DFT results

We ran DFT-PBE on SnGeSeTe in R3m (+2% uniaxial strain along [0001]) and found that its average transverse strain is -0.397 %.
We ran DFT-PBE on ZnHgCdTe₃ in P3m1, no. 156 (-0.8% uniaxial strain along [11-20]) and found that its average transverse strain is 0.260 %.
When ScGe₂SbTe₅ in P3m1, no. 156 (+1% uniaxial strain along [1-100]) is calculated with rev-vdW-DF2, the average transverse strain is -0.269 %.
We ran DFT-PBEsol on α-bismuth triborate (-2.4% uniaxial strain along [001]) and found that its average transverse strain is -0.207 %.
We ran DFT-PBE on AlGaAsSb in P3m1, no. 156 (-0.5% uniaxial strain along [1-100]) and found that its average transverse strain is 0.151 %.
We ran DFT-PBE on CaSrSTe in R3m, no. 160 (+2% uniaxial strain along [0001]) and found that its average transverse strain is -0.546 %.
We ran DFT-PBEsol on CoTiSr₂O₆ in P4/mmm, no. 123 (+3% uniaxial strain along [001]) and found that its average transverse strain is -0.746 %.
When nickel carbonate (NiCO₃) in R3̄c, no. 167 (+1% uniaxial strain along [11-20]) is calculated with DFT (r2SCAN), the average transverse strain is -0.319 %.
When ilmenite-type magnesium metagermanate in R3̄, no. 148 (-0.75% uniaxial strain along [11-20]) is calculated with DFT (LDA), the average transverse strain is 0.213 %.
We ran DFT-PBE on LiMg6GaO8 in P4/mmm (-2% uniaxial strain along [110]) and found that its average transverse strain is 0.372 %.
We ran DFT-PBE on RuCo2NiSi8 in R3m (-2% uniaxial strain along [0001]) and found that its average transverse strain is 0.644 %.
When wurtzite magnesium oxide in P6₃mc, no. 186 (-1.6% uniaxial strain along [1-100]) is calculated with DFT-PBEsol, the average transverse strain is 0.691 %.
When GeBi₂Sb₂Te₇ in P3̄m1, no. 164 (-1.5% uniaxial strain along [11-20]) is calculated with rev-vdW-DF2, the average transverse strain is 0.463 %.
We ran DFT-PBE on CdZnS2 in P3m1 (+1% uniaxial strain along [11-20]) and found that its average transverse strain is -0.308 %.
We ran DFT-PBE on ordered In₀.₅Ga₁.₅O₃ in R3, no. 146 (-1.2% uniaxial strain along [0001]) and found that its average transverse strain is 0.268 %.
When chromium tribromide (CrBr₃) in R3̄, no. 148 (-0.5% uniaxial strain along [1-100]) is calculated with rev-vdW-DF2, the average transverse strain is 0.110 %.